First-principles data

* Si-I, carbon-nitrogen pair (C_{i}–N_{Si}), charge -1, C1 symmetry, atom: the defect's C, with 4 Si as neighbours: r²SCAN ωE (stiffest axis, all other atoms clamped) 609 cm⁻¹, Einstein wavenumber along the intermediate principal axis (all other atoms fixed) 578 cm⁻¹, single-atom vibrational frequency in the softest direction with all other atoms frozen 535 cm⁻¹
* 4H-SiC, fluorine-boron pair (F_{C}–B_{Si}), 4H polytype, charge 0, Cs symmetry, atom: the defect's F, with 1 Si as neighbours: r²SCAN ωE (stiffest axis, all other atoms clamped) 590 cm⁻¹, Einstein wavenumber along the intermediate principal axis (all other atoms fixed) 284 cm⁻¹, single-atom vibrational frequency in the softest direction with all other atoms frozen 231 cm⁻¹
* α-quartz SiO2 (P3221), C on Si's site next to Ge on Si's site, charge +1, C1 symmetry, atom: the defect's C, with 3 O as neighbours: r²SCAN ωE (stiffest axis, all other atoms clamped) 1307 cm⁻¹, Einstein wavenumber along the intermediate principal axis (all other atoms fixed) 1267 cm⁻¹, single-atom vibrational frequency in the softest direction with all other atoms frozen 647 cm⁻¹